{"compound": "tetragonal CuGa5Se8", "space_group": "P-42m", "method": "DFT-r2SCAN", "Pugh ratio (K/G)": 1.67, "longitudinal sound velocity [km/s]": 3.98, "shear wave velocity [km/s]": 2.30, "average sound speed v_avg [km/s]": 2.55, "characteristic Debye temperature Θ [K]": 264, "minimum lattice thermal conductivity [W/(m K)]": 0.58}
{"compound": "trigonal CaZrWO6", "space_group": "P-31c", "method": "DFT-r2SCAN", "4d orbital population per Zr atom (occupied states)": 1.7, "mean energy of the filled zirconium 4d states measured from the valence band edge [eV]": -2.89, "5d orbital population per W atom (occupied states)": 3.0, "mean energy of the filled tungsten 5d states measured from the valence band edge [eV]": -3.97, "2p orbital population per O atom (occupied states)": 4.9, "mean energy of the filled oxygen 2p states measured from the valence band edge [eV]": -1.87}